Simulation summary

At the rev-vdW-DF2 level, the reaction CH3CH(CH2)NCHCNC(CH2)CH2* → CH3CH(CH)NCHCNC(CH2)CH2* + H* on Ni(111) (remark: not checked against measurements) shows a reaction energy (each species adsorbed separately) of -0.18 eV.
At the RPBE//rev-vdW-DF2 level, the elementary step CF3C(O)O* + * → CF2C(O)O* + F* on Ir(111) (remark: not checked against measurements) shows a reaction energy (each species adsorbed separately) of 0.95 eV.
At the r2SCAN+rVV10 level, the reaction Hf-O + HF → Hf-F + H-O of one molecule with one Hf-O bond in Hf2Si2O5N2 glass (minimum from a search over such bonds) (remark: this method missed its lab check on reaction energies; a learned potential made the glass; the search is unsure in glasses with a metal; the attacked bond doesn't fully break) shows a reaction energy (from the free gas and the empty glass, negative if favourable) of -2.71 eV.
At the optB88-vdW//rev-vdW-DF2 level, splitting of W(CH2)(CH3)* into co-products W(CH3)* and CH2* on the (110) face of tungsten (remark: this method puts whole depositions too far uphill) shows a reaction energy (each species adsorbed separately) of -0.04 eV.